Relaxed structures from a DFT study of SiH3N(CH3)2 adsorbed on Si-terminated PtSi(011) (axes b < a < c) precovered with 6.3 Cl per nm²

They can include metastable forms and reference structures, such as a clean host or a free molecule. Learned potentials proposed many of the starting structures, and made any amorphous part.

A slab (C2Cl10H9NPt48Si49), relaxed in rev-vdW-DF2 with the first 48 atoms held:
119
Lattice="13.2958 0 0 -5.9615 11.8844 0 0 0 27.5" pbc="T T F"
Si 6.135 1.099 6
Si 12.101 1.52 6
Si 1.321 4.07 6
Si 7.286 4.491 6
Si -3.494 7.041 6
Si 2.472 7.462 6
Si 4.988 10.012 6
Si -2.342 10.433 6
Pt 3.877 0.831 6.859
Pt 8.06 2.352 6.859
Pt -0.938 3.802 6.859
Pt 3.245 5.323 6.859
Pt 7.544 6.773 6.859
Pt -1.569 8.294 6.859
Pt 2.729 9.744 6.859
Pt 6.912 11.265 6.859
Pt 10.164 0.376 7.21
Pt 1.167 1.826 7.21
Pt 5.35 3.347 7.21
Pt 9.648 4.797 7.21
Pt 0.535 6.318 7.21
Pt 4.834 7.768 7.21
Pt -4.279 9.289 7.21
Pt 0.019 10.739 7.21
Si 7.906 0.108 8.069
Si 10.422 2.658 8.069
Si 3.091 3.079 8.069
Si 5.607 5.629 8.069
Si -1.723 6.051 8.069
Si 0.793 8.601 8.069
Si 6.758 9.022 8.069
Si -4.021 11.572 8.069
Si 4.608 0.151 9.099
Si 7.124 2.701 9.099
Si -0.206 3.122 9.099
Si 2.31 5.672 9.099
Si 8.275 6.093 9.099
Si -2.505 8.643 9.099
Si 3.461 9.065 9.099
Si 5.977 11.615 9.099
Pt 0.567 0.984 9.958
Pt 4.866 2.433 9.958
Pt 9.049 3.955 9.958
Pt 0.051 5.405 9.958
Pt 4.234 6.926 9.958
Pt 8.533 8.376 9.958
Pt -0.58 9.897 9.958
Pt 3.719 11.347 9.958
Pt 6.95 0.471 10.261
Pt 11.16 1.954 10.296
Pt 2.13 3.44 10.296
Pt 6.366 4.923 10.271
Pt -2.691 6.412 10.273
Pt 1.557 7.917 10.283
Pt 5.809 9.384 10.279
Pt -3.277 10.883 10.265
Si 2.849 1.292 11.1
Si 8.92 1.64 11.105
Si -1.963 4.272 11.077
Si 4.123 4.625 11.089
Si 6.529 7.233 11.086
Si -0.69 7.592 11.079
Si 1.74 10.215 11.133
Si 7.775 10.585 11.122
Si -0.463 1.215 12.222
Si -1.646 10.091 12.236
Si 4.408 10.528 12.233
Si 5.534 1.637 12.266
Si 8.019 4.193 12.303
Si 0.727 4.619 12.277
Si 3.221 7.192 12.294
Si 9.197 7.502 12.28
Pt -3.98 9.784 12.895
Pt 0.318 11.239 12.892
Pt 10.505 0.91 13.109
Pt 1.503 2.387 13.108
Pt 5.67 3.946 13.063
Pt 10.039 5.337 13.063
Pt 0.898 6.933 13.073
Pt 5.222 8.358 13.058
Pt 3.592 0.467 13.162
Pt 7.856 1.939 13.173
Pt -1.214 3.398 13.15
Pt 3.008 4.896 13.171
Pt 7.226 6.362 13.183
Pt -1.788 7.814 13.168
Pt 2.471 9.395 13.282
Pt 6.726 10.881 13.274
Si 3.762 2.741 14.098
Si 9.83 3.099 14.103
Si -0.991 5.691 14.109
Si 4.956 6.126 14.115
Si 7.472 8.692 14.108
Si 0.175 9.097 14.096
Si 0.877 0.505 14.494
Si 3.156 11.385 14.509
Cl 7.539 0.613 15.539
Cl -3.42 11.447 15.534
Cl -0.169 1.219 16.149
Cl 4.07 2.572 16.137
Cl -0.585 5.418 16.115
Cl 4.495 6.396 16.111
Cl 7.877 8.38 16.114
Cl -0.32 9.35 16.094
Cl 9.68 3.303 16.151
Cl 4.193 10.718 16.19
H 6.76 4.08 16.653
H 6.169 0.734 18.203
Si 6.788 4.074 18.154
H 8.764 1.284 18.384
H 5.445 4.514 18.633
H 7.871 4.998 18.6
H 5.076 1.962 18.903
N 7.105 2.53 18.88
C 6.075 1.513 18.987
C 8.444 2.032 19.136
H 9.17 2.856 19.129
H 6.141 1.004 19.966
H 8.485 1.546 20.128

A slab (C2Cl10H9NPt48Si49), relaxed in rev-vdW-DF2 with the first 48 atoms held:
119
Lattice="13.2958 0 0 -5.9615 11.8844 0 0 0 27.5" pbc="T T F"
Si 6.135 1.099 6
Si 12.101 1.52 6
Si 1.321 4.07 6
Si 7.286 4.491 6
Si -3.494 7.041 6
Si 2.472 7.462 6
Si 4.988 10.012 6
Si -2.342 10.433 6
Pt 3.877 0.831 6.859
Pt 8.06 2.352 6.859
Pt -0.938 3.802 6.859
Pt 3.245 5.323 6.859
Pt 7.544 6.773 6.859
Pt -1.569 8.294 6.859
Pt 2.729 9.744 6.859
Pt 6.912 11.265 6.859
Pt 10.164 0.376 7.21
Pt 1.167 1.826 7.21
Pt 5.35 3.347 7.21
Pt 9.648 4.797 7.21
Pt 0.535 6.318 7.21
Pt 4.834 7.768 7.21
Pt -4.279 9.289 7.21
Pt 0.019 10.739 7.21
Si 7.906 0.108 8.069
Si 10.422 2.658 8.069
Si 3.091 3.079 8.069
Si 5.607 5.629 8.069
Si -1.723 6.051 8.069
Si 0.793 8.601 8.069
Si 6.758 9.022 8.069
Si -4.021 11.572 8.069
Si 4.608 0.151 9.099
Si 7.124 2.701 9.099
Si -0.206 3.122 9.099
Si 2.31 5.672 9.099
Si 8.275 6.093 9.099
Si -2.505 8.643 9.099
Si 3.461 9.065 9.099
Si 5.977 11.615 9.099
Pt 0.567 0.984 9.958
Pt 4.866 2.433 9.958
Pt 9.049 3.955 9.958
Pt 0.051 5.405 9.958
Pt 4.234 6.926 9.958
Pt 8.533 8.376 9.958
Pt -0.58 9.897 9.958
Pt 3.719 11.347 9.958
Pt 6.944 0.47 10.299
Pt 11.179 1.953 10.26
Pt 2.124 3.438 10.267
Pt 6.374 4.946 10.289
Pt -2.677 6.415 10.283
Pt 1.536 7.914 10.264
Pt 5.807 9.38 10.26
Pt -3.28 10.869 10.296
Si 2.852 1.3 11.078
Si 8.934 1.659 11.089
Si -1.955 4.263 11.079
Si 4.125 4.621 11.071
Si -0.71 7.617 11.123
Si 1.699 10.207 11.102
Si 7.778 10.549 11.1
Si 6.563 7.24 11.15
Si 3.166 7.124 12.23
Si 9.22 7.56 12.244
Si -1.608 10.138 12.226
Si -0.458 1.214 12.297
Si 5.54 1.647 12.281
Si 8.032 4.223 12.303
Si 0.716 4.54 12.273
Si 4.382 10.542 12.261
Pt 0.832 6.822 12.892
Pt 5.133 8.267 12.885
Pt 10.489 0.973 13.03
Pt 1.552 2.369 13.055
Pt 5.712 3.961 13.084
Pt 10.035 5.382 13.07
Pt -3.941 9.835 13.11
Pt 0.358 11.308 13.119
Pt 3.59 0.432 13.159
Pt 7.826 1.927 13.182
Pt -1.247 3.389 13.166
Pt 3.022 4.839 13.15
Pt 2.44 9.383 13.165
Pt 6.702 10.84 13.16
Pt 7.293 6.427 13.321
Pt -1.758 7.919 13.277
Si 1.324 0.135 14.109
Si 3.816 2.72 14.1
Si 9.792 3.135 14.103
Si -1.008 5.725 14.103
Si 4.976 6.133 14.085
Si 2.631 11.655 14.104
Si 7.994 8.422 14.527
Si -0.278 9.433 14.502
Cl 1.388 8.493 15.536
Cl 6.401 9.475 15.561
Cl 4.302 6.407 16.034
Cl 1.028 0.397 16.137
Cl 4.195 2.443 16.116
Cl 9.508 3.282 16.143
Cl -0.59 5.419 16.106
Cl 3.05 11.48 16.125
Cl 9.146 7.867 16.177
Cl -1.303 10.175 16.158
H 7.194 5.402 16.403
Si 7.256 5.589 17.895
H 6.285 2.368 18.212
H 6.701 6.928 18.238
H 8.684 5.449 18.306
H 4.252 4.081 18.528
H 7.877 2.981 18.731
N 6.341 4.42 18.794
C 6.797 3.048 18.92
H 4.704 5.694 19.143
C 4.959 4.627 19.183
H 6.604 2.673 19.942
H 4.797 4.27 20.217

A slab (C2Cl10H9NPt48Si49), relaxed in rev-vdW-DF2 with the first 48 atoms held:
119
Lattice="13.2958 0 0 -5.9615 11.8844 0 0 0 27.5" pbc="T T F"
Si 6.135 1.099 6
Si 12.101 1.52 6
Si 1.321 4.07 6
Si 7.286 4.491 6
Si -3.494 7.041 6
Si 2.472 7.462 6
Si 4.988 10.012 6
Si -2.342 10.433 6
Pt 3.877 0.831 6.859
Pt 8.06 2.352 6.859
Pt -0.938 3.802 6.859
Pt 3.245 5.323 6.859
Pt 7.544 6.773 6.859
Pt -1.569 8.294 6.859
Pt 2.729 9.744 6.859
Pt 6.912 11.265 6.859
Pt 10.164 0.376 7.21
Pt 1.167 1.826 7.21
Pt 5.35 3.347 7.21
Pt 9.648 4.797 7.21
Pt 0.535 6.318 7.21
Pt 4.834 7.768 7.21
Pt -4.279 9.289 7.21
Pt 0.019 10.739 7.21
Si 7.906 0.108 8.069
Si 10.422 2.658 8.069
Si 3.091 3.079 8.069
Si 5.607 5.629 8.069
Si -1.723 6.051 8.069
Si 0.793 8.601 8.069
Si 6.758 9.022 8.069
Si -4.021 11.572 8.069
Si 4.608 0.151 9.099
Si 7.124 2.701 9.099
Si -0.206 3.122 9.099
Si 2.31 5.672 9.099
Si 8.275 6.093 9.099
Si -2.505 8.643 9.099
Si 3.461 9.065 9.099
Si 5.977 11.615 9.099
Pt 0.567 0.984 9.958
Pt 4.866 2.433 9.958
Pt 9.049 3.955 9.958
Pt 0.051 5.405 9.958
Pt 4.234 6.926 9.958
Pt 8.533 8.376 9.958
Pt -0.58 9.897 9.958
Pt 3.719 11.347 9.958
Pt 6.95 0.472 10.262
Pt 11.161 1.955 10.296
Pt 2.129 3.438 10.296
Pt 6.367 4.925 10.269
Pt -2.691 6.411 10.275
Pt 1.556 7.918 10.284
Pt 5.81 9.383 10.276
Pt -3.275 10.884 10.264
Si 2.848 1.292 11.105
Si 8.921 1.64 11.105
Si -1.965 4.272 11.079
Si 4.123 4.625 11.084
Si 6.534 7.232 11.09
Si -0.691 7.592 11.079
Si 1.738 10.217 11.133
Si 7.775 10.586 11.119
Si -0.457 1.219 12.224
Si -1.646 10.092 12.236
Si 4.407 10.53 12.229
Si 5.535 1.638 12.265
Si 8.02 4.194 12.306
Si 0.723 4.617 12.277
Si 3.217 7.192 12.286
Si 9.198 7.501 12.285
Pt -3.978 9.787 12.891
Pt 0.317 11.238 12.894
Pt 5.223 8.362 13.047
Pt 10.507 0.908 13.107
Pt 1.508 2.388 13.12
Pt 5.67 3.952 13.052
Pt 10.035 5.334 13.074
Pt 0.896 6.931 13.072
Pt 3.596 0.47 13.168
Pt 7.856 1.939 13.173
Pt -1.216 3.397 13.153
Pt 3.006 4.892 13.164
Pt 7.225 6.366 13.197
Pt -1.789 7.814 13.168
Pt 2.472 9.393 13.278
Pt 6.728 10.884 13.271
Si 3.777 2.744 14.104
Si 9.83 3.091 14.109
Si -0.992 5.69 14.112
Si 4.942 6.134 14.098
Si 7.472 8.699 14.104
Si 0.177 9.095 14.096
Si 0.88 0.505 14.497
Si 3.167 11.376 14.51
Cl 7.545 0.592 15.531
Cl -3.41 11.466 15.543
Cl 4.192 2.595 16.131
Cl -0.591 5.417 16.119
Cl 4.378 6.447 16.063
Cl 7.873 8.426 16.119
Cl -0.318 9.339 16.094
Cl -0.174 1.21 16.151
Cl 9.686 3.243 16.165
Cl 4.207 10.697 16.183
H 7.065 5.074 16.35
Si 7.264 4.861 17.827
H 7.154 3.399 18.1
H 8.605 5.411 18.18
H 5.479 7.669 18.636
H 3.986 5.485 18.744
N 6.109 5.644 18.856
H 4.863 3.954 19.004
H 7.215 7.43 18.977
C 4.858 5.024 19.249
C 6.208 7.05 19.196
H 4.703 5.13 20.339
H 6.012 7.199 20.274

A slab (C2Cl10H9NPt48Si49), relaxed in rev-vdW-DF2 with the first 48 atoms held:
119
Lattice="13.2958 0 0 -5.9615 11.8844 0 0 0 27.5" pbc="T T F"
Si 6.135 1.099 6
Si 12.101 1.52 6
Si 1.321 4.07 6
Si 7.286 4.491 6
Si -3.494 7.041 6
Si 2.472 7.462 6
Si 4.988 10.012 6
Si -2.342 10.433 6
Pt 3.877 0.831 6.859
Pt 8.06 2.352 6.859
Pt -0.938 3.802 6.859
Pt 3.245 5.323 6.859
Pt 7.544 6.773 6.859
Pt -1.569 8.294 6.859
Pt 2.729 9.744 6.859
Pt 6.912 11.265 6.859
Pt 10.164 0.376 7.21
Pt 1.167 1.826 7.21
Pt 5.35 3.347 7.21
Pt 9.648 4.797 7.21
Pt 0.535 6.318 7.21
Pt 4.834 7.768 7.21
Pt -4.279 9.289 7.21
Pt 0.019 10.739 7.21
Si 7.906 0.108 8.069
Si 10.422 2.658 8.069
Si 3.091 3.079 8.069
Si 5.607 5.629 8.069
Si -1.723 6.051 8.069
Si 0.793 8.601 8.069
Si 6.758 9.022 8.069
Si -4.021 11.572 8.069
Si 4.608 0.151 9.099
Si 7.124 2.701 9.099
Si -0.206 3.122 9.099
Si 2.31 5.672 9.099
Si 8.275 6.093 9.099
Si -2.505 8.643 9.099
Si 3.461 9.065 9.099
Si 5.977 11.615 9.099
Pt 0.567 0.984 9.958
Pt 4.866 2.433 9.958
Pt 9.049 3.955 9.958
Pt 0.051 5.405 9.958
Pt 4.234 6.926 9.958
Pt 8.533 8.376 9.958
Pt -0.58 9.897 9.958
Pt 3.719 11.347 9.958
Pt 6.952 0.47 10.258
Pt 11.163 1.955 10.302
Pt 2.129 3.441 10.3
Pt 6.365 4.924 10.262
Pt -2.69 6.409 10.268
Pt 1.559 7.916 10.288
Pt 5.806 9.386 10.281
Pt -3.278 10.885 10.264
Si 2.846 1.293 11.104
Si 8.925 1.636 11.102
Si -1.962 4.271 11.083
Si 4.12 4.628 11.089
Si 6.528 7.234 11.08
Si -0.69 7.591 11.072
Si 1.745 10.214 11.137
Si 7.773 10.588 11.122
Si -0.464 1.223 12.229
Si -1.649 10.094 12.231
Si 4.406 10.531 12.24
Si 5.529 1.633 12.262
Si 8.023 4.187 12.299
Si 0.723 4.614 12.283
Si 3.219 7.189 12.299
Si 9.198 7.508 12.275
Pt -3.981 9.791 12.892
Pt 0.32 11.241 12.879
Pt 5.674 3.947 13.035
Pt 10.501 0.911 13.129
Pt 1.503 2.391 13.124
Pt 10.035 5.339 13.059
Pt 0.898 6.926 13.084
Pt 5.221 8.353 13.064
Pt 3.588 0.469 13.165
Pt 7.851 1.928 13.16
Pt -1.225 3.4 13.166
Pt 3.011 4.895 13.181
Pt 7.234 6.36 13.169
Pt -1.79 7.809 13.154
Pt 2.474 9.391 13.294
Pt 6.724 10.885 13.275
Si 3.778 2.741 14.105
Si 9.807 3.103 14.116
Si -0.997 5.691 14.112
Si 4.972 6.112 14.105
Si 7.475 8.694 14.103
Si 0.166 9.102 14.076
Si 0.871 0.51 14.502
Si 3.168 11.372 14.525
Cl -3.421 11.463 15.539
Cl 7.545 0.569 15.551
Cl -0.444 9.375 16.039
Cl 4.203 2.568 16.124
Cl 9.503 3.375 16.141
Cl -0.624 5.428 16.13
Cl 4.638 6.301 16.134
Cl 7.895 8.388 16.105
Cl -0.176 1.22 16.157
Cl 4.229 10.705 16.193
H 2.089 8.179 16.92
H 1.897 6.673 17.86
C 2.135 7.743 17.939
H 1.422 10.402 18.146
H 3.18 7.844 18.287
H -1.454 8.016 18.632
N 1.233 8.405 18.86
C 1.531 9.809 19.075
H -0.039 6.208 19.414
Si -0.233 7.685 19.439
H 2.572 9.933 19.424
H 0.861 10.235 19.835
H -0.472 8.186 20.825

A slab (C2Cl10H9NPt48Si49), relaxed in rev-vdW-DF2 with the first 48 atoms held:
119
Lattice="13.2958 0 0 -5.9615 11.8844 0 0 0 27.5" pbc="T T F"
Si 6.135 1.099 6
Si 12.101 1.52 6
Si 1.321 4.07 6
Si 7.286 4.491 6
Si -3.494 7.041 6
Si 2.472 7.462 6
Si 4.988 10.012 6
Si -2.342 10.433 6
Pt 3.877 0.831 6.859
Pt 8.06 2.352 6.859
Pt -0.938 3.802 6.859
Pt 3.245 5.323 6.859
Pt 7.544 6.773 6.859
Pt -1.569 8.294 6.859
Pt 2.729 9.744 6.859
Pt 6.912 11.265 6.859
Pt 10.164 0.376 7.21
Pt 1.167 1.826 7.21
Pt 5.35 3.347 7.21
Pt 9.648 4.797 7.21
Pt 0.535 6.318 7.21
Pt 4.834 7.768 7.21
Pt -4.279 9.289 7.21
Pt 0.019 10.739 7.21
Si 7.906 0.108 8.069
Si 10.422 2.658 8.069
Si 3.091 3.079 8.069
Si 5.607 5.629 8.069
Si -1.723 6.051 8.069
Si 0.793 8.601 8.069
Si 6.758 9.022 8.069
Si -4.021 11.572 8.069
Si 4.608 0.151 9.099
Si 7.124 2.701 9.099
Si -0.206 3.122 9.099
Si 2.31 5.672 9.099
Si 8.275 6.093 9.099
Si -2.505 8.643 9.099
Si 3.461 9.065 9.099
Si 5.977 11.615 9.099
Pt 0.567 0.984 9.958
Pt 4.866 2.433 9.958
Pt 9.049 3.955 9.958
Pt 0.051 5.405 9.958
Pt 4.234 6.926 9.958
Pt 8.533 8.376 9.958
Pt -0.58 9.897 9.958
Pt 3.719 11.347 9.958
Pt 6.955 0.462 10.314
Pt 11.172 1.961 10.3
Pt 2.123 3.445 10.271
Pt 6.371 4.926 10.276
Pt -2.679 6.425 10.292
Pt 1.553 7.936 10.279
Pt 5.791 9.368 10.262
Pt -3.282 10.869 10.269
Si 2.86 1.302 11.065
Si 8.933 1.641 11.112
Si -1.958 4.275 11.091
Si 4.125 4.623 11.077
Si 6.533 7.231 11.091
Si -0.704 7.62 11.126
Si 7.775 10.56 11.068
Si 1.714 10.208 11.183
Si -1.681 10.102 12.184
Si 4.403 10.531 12.215
Si -0.437 1.214 12.28
Si 5.546 1.613 12.257
Si 8.037 4.221 12.293
Si 0.735 4.559 12.262
Si 3.208 7.171 12.268
Si 9.197 7.556 12.306
Pt 0.862 6.839 12.889
Pt 5.199 8.33 13.048
Pt 0.271 11.178 12.982
Pt 10.524 0.944 13.095
Pt 1.558 2.381 13.067
Pt 5.688 3.93 13.072
Pt 10.045 5.38 13.079
Pt -3.966 9.866 13.053
Pt 3.57 0.423 13.15
Pt 7.866 1.986 13.176
Pt -1.207 3.397 13.165
Pt 3.028 4.857 13.166
Pt 7.226 6.37 13.205
Pt 6.69 10.812 13.162
Pt -1.779 7.895 13.278
Pt 2.522 9.478 13.309
Si 1.303 0.156 14.111
Si 3.817 2.706 14.096
Si 9.847 3.126 14.112
Si -0.985 5.732 14.106
Si 4.938 6.109 14.11
Si 7.455 8.662 14.123
Si -0.33 9.414 14.49
Si 3.249 11.449 14.521
Cl 7.601 0.577 15.556
Cl 1.374 8.579 15.57
Cl 0.923 0.356 16.13
Cl 4.192 2.407 16.113
Cl -0.523 5.425 16.099
Cl 4.369 6.369 16.09
Cl -1.401 10.139 16.127
Cl 9.671 3.293 16.164
Cl 7.79 8.501 16.155
Cl 4.345 10.789 16.164
H 7.242 5.271 16.512
Si 7.299 5.372 18.011
H 6.416 2.099 18.149
H 8.738 5.298 18.403
H 6.678 6.656 18.439
H 8.012 2.723 18.642
H 4.36 3.722 18.618
N 6.445 4.115 18.846
C 6.939 2.752 18.876
C 5.068 4.258 19.28
H 4.778 5.318 19.296
H 6.794 2.312 19.88
H 4.944 3.85 20.299
